With DFT-r2SCAN, we obtain for Pt₅Ni₆ (P1, triclinic) a ΔHf of -0.1 eV per atom.
Calculations on Ga₆CoFe₅ (Cmmm, orthorhombic) with DFT-r2SCAN yield a minimum site-exchange energy of two unlike atoms of 0.03 eV.
Calculations on the (101) surface of ScMgCo4B4 (P21/m) (no spin) with DFT-r2SCAN yield a workfunction of 4.0 eV.
Calculations on Ti₂Pb₃O₇ (Cmc2₁, orthorhombic) with r²SCAN+rVV10 yield a total magnetic moment per atom of 0.0 μB per atom.
With DFT-r2SCAN, we obtain for a nickel interstitial (Niᵢ) in GaBeIr₂ (Fm3̄m, cubic) (remark: with one Be atom pushed out of its site) a binding energy of a single interstitial Ni atom of -4.13 eV and a lattice volume expansion due to a single nickel interstitial of 15.2 Å^3.
With DFT-r2SCAN, we obtain for MoNbTa (Fmm2, orthorhombic) a total magnetic moment per atom of 0.0 μB per atom.
With DFT-r2SCAN, we obtain for Zr₈O₂N₃ (C2/m, monoclinic) a modulus of rigidity (G) of 109 GPa and a modulus of elasticity of 274 GPa.
Calculations on Zn₃Fe₅ (R3̄m, rhombohedral) with DFT-r2SCAN (remark: 47% if the elements aren't told apart) yield a proportion of the equilibrium particle surface occupied by the dominant facet type of 24 %.
With r²SCANh, we obtain for YGa24Al7N32 (P1) a calculated band-gap energy (incl. SOC) of 3.58 eV, a density ρ of 5.53 g/cm3 and an energy relative to competing phases of 28 meV atom⁻¹.
Calculations on ZnSHBr (P6₃mc, hexagonal) with G₀W₀@r²SCAN, before the exciton yield a calculated G0W0 band gap without excitonic effects of 4.84 eV.
With r²SCANh, we obtain for CoCu₂B₂O₆ (P2₁/c, monoclinic) (remark: the magnetic order is undecided) a total magnetic moment per atom of 0.0 μB per atom.
Calculations on the IrCa₄O₆ (112̄0) surface (R3̄c, rhombohedral) with RPBE yield an Ead of H using RPBE of -0.74 eV.